Computed values

Q: What does HSE06 give for a complex of a substitutional C impurity at the O site and an O monovacancy in baddeleyite-type hafnium oxide (O sites with 4 Hf ligands, mean bond length 2.20 Å, and 3 Hf ligands, mean bond length 2.08 Å, net spin moment 1 μB when the charge is +3 and 0 μB when it is +2, metastable geometry at charge +3) (remark: it has rearranged away from the named sites; one charge is never the lowest (negative U))?
A: The configuration coordinate displacement ΔQ for the +3/+2 transition is 3.43 amu^½ Å and the maximum displacement of any atom between the q = +3 and q = +2 geometries is 0.18 angstrom.

Q: What does HSE06 give for a complex of a substitutional As dopant and a substitutional Pt dopant in diamond cubic silicon (Fd3̄m) (spin magnetic moments of 1 and 2 μB in charge states 0 and -1, respectively) (remark: the spin is unsure)?
A: The configuration coordinate displacement ΔQ for the 0/-1 transition is 1.55 amu^½ Å and the maximum displacement of any atom between the q = 0 and q = -1 geometries is 0.09 angstrom.

Task: estimate the DD-r2SCAN result for a substitutional Mg impurity at the Ti site in anatase titanium dioxide (spin magnetic moments of 1 and 0 μB in charge states +1 and 0, respectively) (remark: the same atoms are lower as another defect).
Answer: configuration coordinate displacement ΔQ for the +1/0 transition 2.60 amu^½ Å and maximum displacement of any atom between the q = +1 and q = 0 geometries 0.21 angstrom

Q: What does HISS give for a complex of an O monovacancy and a Zr monovacancy in ordered Hf₀.₅Zr₀.₅O₂ (Pc) (O site, 2 Hf + 2 Zr neighbours at a mean 2.19 Å, net moment 0 μB at charge +2 and 1 μB at charge +1, metastable form at charge +1)?
A: The configuration coordinate displacement ΔQ for the +2/+1 transition is 6.43 amu^½ Å and the maximum displacement of any atom between the q = +2 and q = +1 geometries is 1.06 angstrom.

Task: estimate the DD-r2SCAN result for a complex of a substitutional B impurity at the Al site and a N monovacancy in 2H-aluminum nitride (spin magnetic moments of 1 and 0 μB in charge states 0 and -1, respectively).
Answer: configuration coordinate displacement ΔQ for the 0/-1 transition 4.63 amu^½ Å and maximum displacement of any atom between the q = 0 and q = -1 geometries 0.97 angstrom

Q: What does r2SCAN give for O on C's site in 3C-SiC (F-43m) (net spin 0 μB at charge +2 and 1 μB at charge +1)?
A: The configuration coordinate displacement ΔQ for the +2/+1 transition is 0.20 amu^½ Å and the maximum displacement of any atom between the q = +2 and q = +1 geometries is 0.01 angstrom.

Task: estimate the DD-r2SCAN result for a substitutional Mo impurity at the Ga site in β-gallium oxide (6-coordinate Ga site, mean Ga–O bond length 2.00 Å, spin-only moments 0 μB (charge +3) and 1 μB (charge +2), charge +3 in a higher-lying local minimum).
Answer: configuration coordinate displacement ΔQ for the +3/+2 transition 2.75 amu^½ Å and maximum displacement of any atom between the q = +3 and q = +2 geometries 0.14 angstrom

Task: estimate the HISS result for a substitutional In impurity at the Al site in corundum (alumina) (spin magnetic moments of 1 and 0 μB in charge states +1 and 0, respectively).
Answer: configuration coordinate displacement ΔQ for the +1/0 transition 1.77 amu^½ Å and maximum displacement of any atom between the q = +1 and q = 0 geometries 0.15 angstrom